First-principles data

* GaN (gallium nitride), Mg–Li defect pair (Mg_Ga–Li_Ga), global-minimum configuration found for each charge state: DFT-r2SCAN (remark: the pair may not be bound; not checked against measurements) lowest principal value of the elastic dipole (positive if it expands the crystal) (charge -2, Fermi level at the valence band top) 4.7 eV, middle principal value of the elastic dipole (positive if it expands the crystal) (charge -2, Fermi level at the valence band top) 6.3 eV, highest principal value of the elastic dipole (positive if it expands the crystal) (charge -2, Fermi level at the valence band top) 7.3 eV
* 4H-silicon carbide, Cl–Al defect pair (Cl_C–Al_Si), global-minimum configuration found for each charge state: DFT-HSE06 (remark: not checked against measurements) lowest principal value of the elastic dipole (positive if it expands the crystal) (charge 0) 15.5 eV, middle principal value of the elastic dipole (positive if it expands the crystal) (charge 0) 21.5 eV, highest principal value of the elastic dipole (positive if it expands the crystal) (charge 0) 26.4 eV